First-principles data

* monoclinic Na2TiMoO6 (C2), element: Li: the filling of voids (a learned potential's choice of filling) incorporated Li content x (atoms/f.u.) 1
* Mn4AlSb4 (I4/m), element: Li: the filling of voids (a learned potential's choice of filling) incorporated Li content x (atoms/f.u.) 1